Computed values

formula & symmetry & case & functional & remark & result \\
\hline
Si2N2O & Cmc21 & C on N's site next to C on N's site, charge +2 & r2SCAN & such values missed their lab check & initial-state N 1s BE shift vs. pristine bulk (one atom, 2.6 Å from defect center) 0.74 eV; initial-state O 1s BE shift vs. pristine bulk (one atom, 2.8 Å from defect center) 1.75 eV; initial-state N 1s BE shift vs. pristine bulk (one atom, 2.9 Å from defect center) 1.45 eV; initial-state O 1s BE shift vs. pristine bulk (one atom, 2.9 Å from defect center) 1.14 eV; initial-state O 1s BE shift vs. pristine bulk (one atom, 3.0 Å from defect center) 1.12 eV; initial-state O 1s BE shift vs. pristine bulk (one atom, 3.2 Å from defect center) 1.29 eV \\
h-boron nitride & No. 194 & Be incorporated on the B sublattice adjacent to a N vacancy (BeB–VN), defect charge +2, lattice constants taken from experiment & r2SCAN & such values missed their lab check & initial-state N 1s BE shift vs. pristine bulk (one atom, 3.2 Å from defect center) 2.36 eV; initial-state N 1s BE shift vs. pristine bulk (one atom, 3.3 Å from defect center) 2.76 eV \\
aluminium nitride (AlN) & - & Hf incorporated on the Al sublattice adjacent to a N self-interstitial (Hf_Al–N_i), charge state -2 & r2SCAN & such values missed their lab check & initial-state N 1s BE shift vs. pristine bulk (one atom, 1.1 Å from defect center) -2.85 eV; mean initial-state N 1s binding energy shift of 2 atoms at 1.9 Å from the defect centre, relative to the pristine crystal -1.93 eV; initial-state N 1s BE shift vs. pristine bulk (one atom, 2.6 Å from defect center) -1.08 eV; initial-state N 1s core-level binding-energy shift relative to the perfect crystal (single atom 2.9 Å from the defect center, lower value of the 2 inequivalent sites at that distance) -0.69 eV; N 1s BE shift vs. defect-free bulk in the initial-state approximation (single atom 2.9 Å from the defect centre, higher-valued of 2 environments at this distance) -0.54 eV; initial-state N 1s BE shift vs. pristine bulk (one atom, 3.0 Å from defect center) -2.37 eV \\
gallium mononitride (GaN) & - & N vacancy adjacent to interstitial H (V_N–H_i), charge state +2 & r2SCAN & such values missed their lab check; the H fills the vacancy & mean initial-state N 1s binding energy shift of 3 atoms at 3.1 Å from the defect centre, relative to the pristine crystal 0.95 eV; initial-state ΔE_B(N 1s) w.r.t. perfect crystal (avg. of 6 atoms at r = 3.2 Å from defect center, lower-valued of 2 site types at this r) 0.96 eV; N 1s BE(defective) − BE(pristine), initial state only, 2-atom mean for the higher-valued of 2 kinds of site at 3.2 Å from the defect centre 1.01 eV; initial-state N 1s BE shift vs. pristine bulk (one atom, 3.3 Å from defect center) 1.01 eV \\